{"formula": "gas-phase ion-pair formation e⁻ + TeH(NEtMe) → TeH⁻ + NEtMe⁺ (rearranged) + e⁻", "xc": "ωB97M-V//ωB97X-D3(BJ)", "remark": "not checked against measurements", "Eth (thermochemical, 0 K) [eV]": 4.81}
{"formula": "gaseous SnCl3(OtBu)", "case": "name: (tert-butoxo)trichlorotin", "xc": "B2GP-PLYP-D3(BJ)//ωB97X-D3(BJ)", "remark": "not checked against measurements", "VIE [eV]": 10.49, "EA_vert [eV]": 0.88, "AEA [eV]": 2.12, "anion vertical electron detachment energy (VEDE) [eV]": 3.41}